At the HSE06 on r2SCAN+rVV10 geometries level, anatase-type TiO₂ with Si occupying 1 of the Ti sites in 16 formula units (stress-free, space group P-4m2) (remark: not checked against measurements) shows a theoretical energy band gap of 3.50 eV.
According to ωB97M-V//PBE0-D3(BJ), gaseous Mn(MeCp)2 (remark: a ground state's spin is unsure) has a ground-state multiplicity of 2.
According to rev-vdW-DF2, the reaction SiF* + H* → HF* + Si* on W(110) (remark: a lower path, on which other bonds change too, may exist) has a breaking F-Si bond distance at the TS of 2.00 Å, a transition-state F–H distance for the bond being formed of 1.16 Å, a ν_imag of the transition state (magnitude, slab frozen) of 983 1/cm, a net adsorbate charge at the transition state from Bader analysis of -0.30 e and a ZPVE correction to the forward barrier height of -0.10 eV.
At the r²SCAN level, wurtzite GaN with Mg on 8.33% of the cation sites and Hf on 8.33% of the cation sites ((0001) film at +2% biaxial strain, one quasi-random Ga40Mg4Hf4N48 cell) (remark: not checked against measurements) shows a static relative permittivity εr normal to c at constant strain of 10.56 and an ε33^S (static) of 12.59.
At the transition-state theory with Eckart tunneling on PW6B95-D3(BJ)//ωB97X-D3(BJ) level, the reaction BCl₃(g) + SiHCl₃(g) → BCl₂SiCl₃(g) + HCl(g) (remark: not checked against measurements) shows a log₁₀ of the rate coefficient in cm³ molecule⁻¹ s⁻¹ at 100 °C in the high-pressure limit of -40.4, a log₁₀ of the rate coefficient in cm³ molecule⁻¹ s⁻¹ at 200 °C in the high-pressure limit of -34.9, a log₁₀ of the rate coefficient in cm³ molecule⁻¹ s⁻¹ at 300 °C in the high-pressure limit of -31.3 and a log₁₀ of the rate coefficient in cm³ molecule⁻¹ s⁻¹ at 400 °C in the high-pressure limit of -28.7.
At the r2SCAN-D4//ωB97X-D3(BJ) level, formation of the OH⁺ fragment ion via e⁻ + B(OH) → B + OH⁺ + 2e⁻ in the gas phase (remark: not checked against measurements) shows a thermodynamic energy threshold E_thr at 0 K of 19.63 eV.
At the LC-ωPBE-D3(BJ)/SMD//B3LYP-D4 level, the aqueous cleavage of the Si-N bond of Si(NHSiH3)(OH)2-NHSiH3 (a cluster model of silicon nitride) by water (helped by H3PO4) (3 further explicit waters, etchant at 1 mol/L, associative path) (remark: this method missed its lab check) shows a Gibbs free energy of the reactant complex relative to the separated reactants at 25 °C of 20.1 kJ/mol, a Gibbs free energy of the first transition state (Si-O bond formation) relative to the separated reactants at 25 °C of 50.4 kJ/mol, a Gibbs energy change from the separated reactants to the first intermediate (adduct) at 25 °C of 32.8 kJ/mol, a relative Gibbs energy of the adduct INT2 (25 °C, separated reactants as zero) of 26.7 kJ/mol, a Gibbs free energy of TS3 (H transfer) relative to the separated reactants at 25 °C of 30.7 kJ/mol and a G_rel of the 3rd intermediate (adduct, T = 25 °C, zero at isolated reactants) of 3.2 kJ/mol.
According to ωB97M-V//r2SCAN+rVV10, CN adsorbed on hydroxylated α-Al2O3(0001), with 15.3 bridging OH per nm² (coverage 0.73 per nm², intact) (remark: not checked against measurements) has an adsorption energy (negative if bound) of -1.17 eV.
According to ωB97X-D3(BJ), the gas-phase silylation SiH(N(CH3)2)3 + SiH4 → CH3N(CH3)Si(N(CH3)2)(SiH3)N(CH3)CH3 + H2 has a length of the reacting Si–H bond in the first reactant of 1.49 Å, a Mayer bond order of the reacting Si-H bond in the first reactant of 0.97, a net charge on the Si atom in reactant 1 by Hirshfeld partitioning of 0.41 e, a length of the reacting H–Si bond in the second reactant of 1.48 Å and a Mayer bond order of the reacting H-Si bond in the second reactant of 0.96.
At the r²SCAN level, an O atom (bonded to 2 In and 1 Ga; 2.91 Å from the defect) at an O vacancy (charge 0; the missing O was bonded to 2 Ga and 1 Zn; nearest metals Ga at 1.6 Å, Ga at 1.6 Å, Zn at 2.0 Å, Zn at 3.8 Å and In at 3.8 Å) in InGaZnO₄ in the amorphous phase (remark: not checked against measurements; a learned potential made the glass; with the core hole its sign may differ) shows a ΔEB(O 1s, initial state) with respect to the pristine-film O average of -0.15 eV and an O 1s binding energy shift in the initial-state approximation, relative to the same atom without the defect of -0.03 eV.
According to rev-vdW-DF2 on r2SCAN+rVV10 geometries, single Au atom on unsupported graphene with a six-carbon pore, one hexagon in size, whose 6 pore-edge atoms are substituted by O (remark: the same calculation in r2SCAN+rVV10 missed its lab check) has a −ΔE_ads at the most stable site, relative to the free atom of 0.57 eV and a ΔE at the most stable site, relative to an adatom on the defect-free sheet of -0.19 eV.
According to rev-vdW-DF2//r2SCAN+rVV10, the reaction Ru(acac)2(CO)2 → Ru(acac)2(CO)* + CO (Ru(acac)2(CO)2 = bis(acetylacetonato)dicarbonylruthenium) on methylated amorphous SiO2 (a model of SiOCH), with 2.8 Si-CH3 and 1.4 OH per nm² (1.45 nm² cell) (remark: r2SCAN+rVV10 missed its lab check on barriers; one patch of a glass that a learned potential made; the slab may have a lower form) has an energy barrier with respect to the adsorbed state of 1.88 eV and a TS energy relative to separated reactants of 0.91 eV.
At the ωB97M-V//ωB97X-D3(BJ) level, the gas-phase dissociative electron attachment e⁻ + MoO2Cl(NEt2) → MoOCl(NEt2)⁻ + O (remark: not checked against measurements) shows a thermodynamic energy threshold E_thr at 0 K of 4.86 eV.
According to ωB97M-V//ωB97X-D3(BJ), gaseous SnH3(NMe2) (name: (dimethylamido)trihydridotin) (remark: not checked against measurements) has a first vertical ionization energy of 8.09 eV and an adiabatic IE of 7.46 eV.
According to ωB97M-V/SMD//B3LYP-D4 with no outer waters, the [Al(H₂PO₂)(H₂O)₅]2+ cation in aqueous media (octahedral, singlet, ligand bound by 1 O; ligand, in any protonation state: hypophosphite) has a Wiberg index of the aluminum–oxygen bond to the ligand of 0.49, a smallest Al–O(water) Wiberg bond index (WBI) of 0.35 and a largest Wiberg index between aluminum and any aqua ligand of 0.39.
According to collision-limit rate theory on PBE0-D3(BJ)//ωB97X-D3(BJ) (ωB97X-V for some structures), the gas-phase protolysis Ni(acac)2 + N2H4 → Ni(NH2NH)(acac) + Hacac (Hacac: acetylacetone (enol), acac: acetylacetonate) (remark: the same calculation in ωB97M-V missed its lab check on rates; no saddle was found, and the real rate may be far lower; a ground state's spin is unsure; needs a change of spin, so may be far slower) has a log10 k (upper bound, k in cm³ molecule⁻¹ s⁻¹, triplet path, high-pressure limit, 100 °C) of -19.9, a log10 k (upper bound, k in cm³ molecule⁻¹ s⁻¹, triplet path, high-pressure limit, 200 °C) of -17.6, a log10 k (upper bound, k in cm³ molecule⁻¹ s⁻¹, triplet path, high-pressure limit, 300 °C) of -16.1 and a log10 k (upper bound, k in cm³ molecule⁻¹ s⁻¹, triplet path, high-pressure limit, 400 °C) of -15.0.